Simulation summary

| Compound | Method | Binding energy of the intact molecule [eV] | Barrier to moving the hydrogen [eV] | Binding energy of the split molecule [eV] | Energy released on splitting [eV] |
|---|---|---|---|---|---|
| SiH3AsH2 at a Si dimer site on +2%-strained Si(100) | PySCF (PBE-D3) | 0.870 | 0.314 | 2.68 | 1.81 |
| CH3SH on a Ge–Ge dimer of Ge(100) at +1% strain | CCSD(T) embedded in MP2 | 0.799 | 0.209 | 2.30 | 1.50 |
| CF3PH2 at a Ge dimer site on +2%-strained Ge(100) | PySCF (PBE-D3) | 0.726 | 0.391 | 1.95 | 1.22 |
| CH3NH2/Si(100) (Ge–Si dimer site, strain ε = −1%) | CCSD(T) embedded in MP2 | 1.23 | 0.961 | 2.03 | 0.800 |
| (GeH3)2NH/Si(100) (Ge–Ge dimer site) | CCSD(T) embedded in MP2 | 1.32 | 0.937 | 2.05 | 0.727 |
| strained Si(100) (ε = −2%) with (CH3)2AsH adsorbed at a Si–Ge surface dimer | CCSD(T) embedded in MP2 | 1.40 | 0.740 | 2.61 | 1.21 |
| AsH3/Si(100) (Ge–Ge dimer site, strain ε = +3%) | CCSD(T) embedded in MP2 | 0.583 | 0.535 | 2.31 | 1.73 |
| Si(100) with (CH3)(SiH3)NH adsorbed at a Si–Ge surface dimer | CCSD(T) embedded in MP2 | 1.46 | 0.754 | 2.57 | 1.11 |